Simulation summary

1. BF3* on Mo(111): rev-vdW-DF2 ΔE_ZPE upon adsorption -0.04 eV, q_ads (Bader) -0.92 e, ΔΦ (after minus before adsorption) at one adsorbate per 1.2 nm² 0.33 eV, highest harmonic wavenumber of the adsorbate 818 cm^-1
2. tetragonal LaNi2Ge2 (I4/mmm, #139), structure optimized with r2SCAN: r2SCAN + Boltzmann transport with a constant mean free path (remark: this method missed its lab check) ordinary low-field Hall coefficient RH for B ∥ a at 295 K (negative for electrons) 2.26 ×10⁻¹⁰ m³/C, low-field ordinary Hall coefficient RH at 295 K for B ∥ c -0.284 ×10⁻¹⁰ m³/C, orientationally averaged weak-field ordinary Hall coefficient at 295 K 1.41 ×10⁻¹⁰ m³/C
3. gas-phase reaction Te(NiPr2)2 → Te(NHiPr)(NiPr2) + propene: transition-state theory on PBE0-D3(BJ) (remark: not checked against measurements) log10 k∞ (s⁻¹) at 200 °C -15.1, log10 k∞ (s⁻¹) at 300 °C -10.1, log10 k∞ (s⁻¹) at 400 °C -6.6
4. hydroxylated α-Al2O3 substrate, (0001) face, bridging OH site density 15.3 nm⁻², reaction O-H* + AlEt3 → O-AlEt2* + C2H6 (first ligand exchange), 1.37 nm² surface cell: r2SCAN+rVV10 (remark: not checked against measurements) E_ads of the unreacted molecule (negative = bound) -1.81 eV, energy of reaction between isolated reactants and isolated products -2.37 eV, energy of the separated products relative to the separated reactants, at the best site found -2.79 eV, reaction energy ΔE, separated reactants → adsorbed products (before desorption) -2.67 eV, desorption energy E_des (gaseous product) 0.30 eV
5. H interstitial in 1:3:2 (In:Ga:Zn) amorphous In-Ga-Zn oxide, mean value for oxygen positions surrounded by 1 In, 1 Ga and 1 Zn: DFT-r2SCAN (remark: a learned potential made the glass; not checked against measurements) energy referenced to the average over O sites, charge +1 -0.23 eV
6. InGaZnO4 (amorphous, low density, 5.53 g/cm³), O atom (bonded to 2 Ga and 1 Zn; 3.05 Å from the defect) at an O vacancy (charge 0; the missing O was bonded to 2 Ga and 3 Zn; nearest metals Zn at 1.7 Å, Ga at 1.7 Å, Ga at 2.3 Å, Zn at 2.4 Å and Zn at 2.5 Å): LAK on r2SCAN geometries (remark: such values missed their lab check; a learned potential made the glass) ¹⁷O QCC (C_Q) 4.23 MHz
7. gas-phase reaction Ti(NMe2)3(O2CH) → TiH(NMe2)3 + CO2: r2SCAN-D4//PBE0-D3(BJ) (remark: not checked against measurements) HTS − H_reactants at 298 K, single step 167.3 kJ mol⁻¹
8. bilayer of a-Al2O3 on top of a-InGaZnO4, Al atom (bonded to 5 O at 1.80 to 1.96 Å; 0.1 Å into the amorphous Al2O3 from the interface) in a stack: DFT-HSE06 (remark: one small model of the interface) ground-state IAO charge of Al 1.23 e
9. BN(C(CH3)(NCH3))(CH3)/Ir(111): rev-vdW-DF2 shortest B–Ir bond length between adsorbate and surface 2.06 angstrom, shortest N–Ir bond length between adsorbate and surface 2.10 angstrom, d(B–N) in the adsorbate 1.46 angstrom, maximum N–C bond distance in the adsorbate 1.46 angstrom, adsorbate C–C bond length 1.50 angstrom
10. zircon-type HfSiO4, N replacing O next to H at an interstitial site, charge 0, C1 symmetry, local vibrational mode: the highest of 3, mainly a stretch of N-H: DFT-r2SCAN wave number within the harmonic approximation 3366 cm^-1, wavenumber ν̃ in the harmonic approximation for ²H on the defect's H site 2453 cm^-1, harmonic vibrational frequency with the defect's ¹⁴N replaced by ¹⁵N 3359 cm^-1
11. N_O in amorphous In-Ga-Zn-O (In:Ga:Zn = 3:1:2), O site, defect-free cell: d(O–Ga) = 1.85 Å, d(O–Zn) = 2.02, 2.05 Å, d(O–In) = 2.11 Å: HISS (remark: a learned potential made the glass; not checked against measurements, and a related check on crystals missed; a single hole may be bound too weakly; one site in one model) (−/0) thermodynamic transition level below the conduction band edge 1.09 eV, (−/0) thermodynamic transition level above the valence band edge 1.96 eV
12. MeOH adsorbed on a free monolayer of MoS2, with one top S in 16 missing, intact molecule, surface coverage 0.72 nm^-2: RPBE-D3//r2SCAN+rVV10 (remark: not checked against measurements) adsorption energy, defined as E(adsorbate/surface) − E(surface) − E(free adsorbate) -0.29 eV
13. Al-terminated Al3Ti(110) with one Ti atom 1.3 Å below the surface replaced by Ru: RPBE on rescaled rev-vdW-DF2 geometries (remark: the same calculation in rev-vdW-DF2 missed its lab check on pure metals) substitutional formation energy E_form (Ru supplied by solid ruthenium, Ti removed to solid titanium) -0.17 eV, E_segr from a like site at 4.0 Å depth to this site (negative if exothermic) 0.01 eV
14. bare wurtzite ZnO(10-10), reaction Zn* + Ga(CH3)3(g) → [1 Ga in Zn's place, with 1 CH3 adsorbed]* + Zn(CH3)2(g) at a top Zn atom (originally bonded to 3 O), 1.34 nm² cell: ωB97M-V//r2SCAN+rVV10 (remark: not checked against measurements) reaction energy for the conversion step -1.10 eV
15. MnCl2 (10-14) surface, reaction Mn* + 2 Cl* + CH4(g) → Mn vacancy + MnCl(CH3)(g) + HCl(g) at a top Mn atom (originally bonded to 5 Cl), 1.58 nm² surface cell: r2SCAN+rVV10 (remark: this method missed its lab check on which materials etch) energy change of the overall reaction per etched atom 4.90 eV
16. B-Ta2O5 (C2/c, #15), As replacing Ta: r2SCAN with HSE06 band edges E_ZPL (hole capture, initial charge -2) 2.61 eV, reorganization energy for hole capture by the q = -2 defect 0.86 eV, mean phonon energy of the q → q + 1 hole-capture transition with q = -2 78 meV, lower bound on the Huang–Rhys factor S for hole capture in charge state -2 11.1, classical barrier ΔEb for non-radiative hole capture in the -2 charge state 0.88 eV, emission FWHM at 300 K for hole capture in charge state -2 0.64 eV